First-principles data

The (11-20) surface of NbTa2VC4 (No. 160) (4.6 Å film) was studied in DFT-r2SCAN, where its surface energy equals 3.5 J/m2.
The (100) surface of ordered Sr3In0.5Al0.5 (No. 139) (14.3 Å film) was studied in DFT (LDA) (remark: doubtful: it includes the strain energy of another functional's geometry), where its surface energy equals 0.6 J/m2.